Simulation summary

At the HISS level, a chlorine–vacancy defect pair (Cl_C–V_C) in 4H-carborundum (h-site C next to h-site C, N↑ − N↓ equivalent to 1 μB with defect charge 0 and 0 μB with defect charge -1) (remark: such values missed their lab check) shows a Franck–Condon shift d_FC in charge state 0, from the geometry of charge state -1 of 0.64 eV, a dimensionless Huang–Rhys coupling constant S for the defect relaxing in charge state 0 from its charge -1 geometry of 9.6, a 1D effective phonon energy ħΩ, charge 0, 0/-1 CCD of 62 meV, a Franck–Condon shift d_FC in charge state -1, from the geometry of charge state 0 of 0.50 eV, a dimensionless Huang–Rhys coupling constant S for the defect relaxing in charge state -1 from its charge 0 geometry of 7.2 and a 1D effective phonon energy ħΩ, charge -1, 0/-1 CCD of 64 meV.
At the HSE06 level, a nitrogen-on-silicon antisite defect in β-trisilicon tetranitride in P6₃/m (total magnetic moment 1 μB for q = +2 and 0 μB for q = +1) (remark: a lower electronic state was found; from an extrapolated curve; such values missed their lab check) shows a Franck–Condon shift d_FC in charge state +2, from the geometry of charge state +1 of 2.19 eV.
According to DD-r2SCAN, Cr on Ga's site in InGaZnO4 in P2/m (with its cations ordered, net spin 1 μB at charge +2 and 2 μB at charge +1) (remark: such values missed their lab check) has a Franck–Condon shift d_FC in charge state +2, from the geometry of charge state +1 of 1.07 eV, a dimensionless Huang–Rhys coupling constant S for the defect relaxing in charge state +2 from its charge +1 geometry of 25, a 1D effective phonon energy ħΩ, charge +2, +2/+1 CCD of 38 meV, a Franck–Condon shift d_FC in charge state +1, from the geometry of charge state +2 of 1.16 eV, a dimensionless Huang–Rhys coupling constant S for the defect relaxing in charge state +1 from its charge +2 geometry of 28 and a 1D effective phonon energy ħΩ, charge +1, +2/+1 CCD of 37 meV.
At the HSE06 level, Cd on Hf's site in monoclinic HfO2 in P21/c (net spin 1 μB at charge +1 and 0 μB at charge 0) (remark: the same atoms are lower as another defect; from an extrapolated curve; such values missed their lab check) shows a Franck–Condon shift d_FC in charge state +1, from the geometry of charge state 0 of 1.00 eV and a dimensionless Huang–Rhys coupling constant S for the defect relaxing in charge state +1 from its charge 0 geometry of 29.
According to HISS, a carbon–copper defect pair (C_Si–Cuᵢ) in diamond cubic elemental silicon (spin-polarized, total moment 1 μB at charge state 0 and 0 μB at charge state -1, not the lowest-energy structure but a metastable one at charge state 0) (remark: one charge is never the lowest (negative U); the pair isn't bound at some charges; such values missed their lab check) has a Franck–Condon shift d_FC in charge state 0, from the geometry of charge state -1 of 0.36 eV and a Franck–Condon shift d_FC in charge state -1, from the geometry of charge state 0 of 0.40 eV.
At the r²SCAN level, a gallium–hydrogen defect pair (Ga_Si–Hᵢ) in alpha-quartz silicon(IV) oxide (spin-polarized, total moment 1 μB at charge state -1 and 0 μB at charge state -2, not the lowest-energy structure but a metastable one at charge state -2) (remark: it has rearranged away from the named sites; one charge is never the lowest (negative U); the pair isn't bound at some charges; such values missed their lab check) shows a Franck–Condon shift d_FC in charge state -1, from the geometry of charge state -2 of 2.20 eV, a dimensionless Huang–Rhys coupling constant S for the defect relaxing in charge state -1 from its charge -2 geometry of 99, a 1D effective phonon energy ħΩ, charge -1, -1/-2 CCD of 20 meV, a Franck–Condon shift d_FC in charge state -2, from the geometry of charge state -1 of 1.81 eV, a dimensionless Huang–Rhys coupling constant S for the defect relaxing in charge state -2 from its charge -1 geometry of 56 and a 1D effective phonon energy ħΩ, charge -2, -1/-2 CCD of 28 meV.
At the DD-r2SCAN level, K on Ga's site in wurtzite GaN in P63mc (net spin 1 μB at charge -1 and 0 μB at charge -2) (remark: such values missed their lab check) shows a Franck–Condon shift d_FC in charge state -1, from the geometry of charge state -2 of 0.67 eV, a dimensionless Huang–Rhys coupling constant S for the defect relaxing in charge state -1 from its charge -2 geometry of 19, a 1D effective phonon energy ħΩ, charge -1, -1/-2 CCD of 30 meV, a Franck–Condon shift d_FC in charge state -2, from the geometry of charge state -1 of 0.74 eV, a dimensionless Huang–Rhys coupling constant S for the defect relaxing in charge state -2 from its charge -1 geometry of 20 and a 1D effective phonon energy ħΩ, charge -2, -1/-2 CCD of 33 meV.